Simulation summary

| crystal | symmetry | system | theory | remark | result |
|---|---|---|---|---|---|
| reaction TaI5(g) + 9/2 SiH3N(CH3)2(g) → TaSi2(s) + 9/2 CH3NCH2(g) + 5/2 SiI2(g) + 9 H2(g) | - | - | optB88-vdW//rev-vdW-DF2 | this method missed its lab check, putting depositions too far uphill | reaction energy from total electronic energies 8.63 eV; ΔG at 200 °C with each gas at 1 bar 0.98 eV; ΔG at 300 °C with each gas at 1 bar -0.37 eV; ΔG at 400 °C with each gas at 1 bar -1.74 eV |
| tungstenite (tungsten(IV) sulfide) | P63/mmc | point defect Zr(W), in the growth that favours it most, with chemical potentials relative to the elements of -2.75 eV for Zr and -0.09 eV for W | r2SCAN+rVV10 with HSE06 band edges | the defect may not keep this charge in a larger cell; not checked against measurements | defect formation energy of the +1 charge state for E_F at the valence band edge 2.31 eV |
| Al-terminated θ-CuAl2(001) under a thin melt-quenched TiN layer | - | layer of 44 atoms per nm², mean of 2 samples, 144 Å² surface cell | r2SCAN | not checked against measurements; a learned potential made the layer; so thin a layer can crystallize, which makes the result depend on the cell | k∥-conserving fraction of electron reflection 0.70; interband reflection probability of electrons 0.36 |
| 4H-carborundum | P63mc | point defect Si(i), net spin 1 μB at charge -1 and 0 μB at charge -2 | DD-r2SCAN | one charge is never the lowest (negative U); such values missed their lab check | E_rel (q = -1, from the q = -2 geometry) 0.55 eV; mean number of phonons emitted (Huang–Rhys factor) on relaxing in charge state -1 from the charge -2 geometry 11; effective mode energy in charge state -1, one-dimensional -1/-2 configuration coordinate 45 meV; E_rel (q = -2, from the q = -1 geometry) 0.50 eV; mean number of phonons emitted (Huang–Rhys factor) on relaxing in charge state -2 from the charge -1 geometry 9.4; effective mode energy in charge state -2, one-dimensional -1/-2 configuration coordinate 47 meV |
| pristine W(110) | - | reaction AlEt3 → C6H14Al* + H* (by C-H scission; AlEt3 = triethylaluminium), 1.13 nm² cell, gas at 10 Pa | transition-state theory on r2SCAN+rVV10 | this method missed its lab check on sticking probabilities; a lower path may exist; a lower, reacted state exists; with estimated vibrations | Arrhenius activation energy at 250 °C, relative to the adsorbed state 0.32 eV; log10 of the attempt frequency for reaction from the adsorbed state in s⁻¹ at 250 °C 12.7; log10 of the forward rate constant from the adsorbed state (s⁻¹) at 250 °C 9.6; log10 of the reverse rate constant in s⁻¹ at 250 °C 3.2; log10 of the reaction probability per impingement at T = 250 °C 0.0 |
| Fe5 cluster adsorbed on graphene | - | unreacted with the surface | r2SCAN+rVV10 | this method missed its lab check | energy of the heaped or upright form less the flat-lying form -1.49 eV |
| O-precovered Ru(0001) (0.25 ML, hcp sites, 2×2) | - | F atom (bonded to 3 Ru of the surface) of reacted CF (split into CO (with O from the slab, on Ru) and F (on Ru)), coverage 0.99 per nm² | PBEsol ΔSCF on r2SCAN+rVV10 geometries | its lab check passed, but had no case like this; other products may be lower | F 1s binding energy (referenced to the Fermi level, calibrated to one measured line) 683.19 eV |
| reaction HCl + Si(OH)3(OAl(OH)2(H2O)) → Si(OH)4 + AlCl(OH)2(H2O) in aqueous solution | - | undissociated molecules at 1 mol/L in pure water, no explicit solvent | PBE0-D3(BJ)/SMD//B3LYP-D4 | checked against only a few measurements | Δ_rG(25 °C) -23.4 kJ/mol |
| H2SO4-assisted hydrolysis of the Si–O bond in the SiO2 cluster model Si(OSiH3)F2-OSiH3 in aqueous solution | - | 3 further explicit waters, etchant at 1 mol/L, its parts already together, associative path | LC-ωPBE-D3(BJ)/SMD//B3LYP-D4 | this method missed its lab check | ΔG of the product complex vs. separated reactants (25 °C) 47.7 kJ/mol |
| gas-phase reaction Ga(vinyl)3 → Ga(vinyl)2 + vinyl | - | - | PBE0-D3(BJ) | - | r(Ga-C), leaving ligand, reactant geometry 1.943 angstrom; total bond order to the leaving ligand (Wiberg-Mayer analysis) 0.89; relaxed force constant of the bond that breaks 248 N/m; Bader charge of the leaving ligand in the reactant -0.45 e; vertical electronic dissociation energy (unrelaxed fragments) 383 kJ/mol |
| aqueous cleavage of the Sn-O bond of Sn(CH3)(OH)2-OSn(OH)2CH3 (a cluster model of a tin-oxo resist) by oxalic acid | - | 3 further explicit waters, etchant at 1 mol/L, a path on which the metal first binds the new group | ωB97M-V/SMD//B3LYP-D4 | this method missed its lab check; includes the metal's uptake of water; the metal may hold too few waters; forms with a further bridge, which can be much lower, were left out | reactant-complex free energy at 25 °C, referenced to the free reactants -19.0 kJ/mol; ΔG(INT1) at 25 °C relative to separated reactants (scissile bond intact, incoming non-water ligand coordinated to the metal) -26.9 kJ/mol; free energy of the second transition state (formation of the Sn–O bond) relative to the isolated reactants at 25 °C -8.9 kJ/mol; ΔG of the second intermediate vs. separated reactants (bond intact, new ligand other than H2O on the metal, 25 °C) -67.3 kJ/mol; free energy of the third transition state (2 hydrogen transfers) relative to the isolated reactants at 25 °C -44.6 kJ/mol; free energy of intermediate 3 with respect to the isolated reactants at 25 °C (bond not yet cleaved, metal bearing a new group other than water) -70.5 kJ/mol |
| anatase cell of 8 TiO2 units with 1 Y and 1 Sb occupying Ti positions | - | lowest arrangement found, stress-free, space group P1 | r2SCAN+rVV10 | not checked against measurements | ECoN(Y) 5.8; Δr_max(Y) from the ideal site 0.09 angstrom; mean antimony–ligand distance 1.970 angstrom; minimum bond length around Sb 1.932 angstrom; ECoN(Sb) 6; Δr_max(Sb) from the ideal site 0.13 angstrom |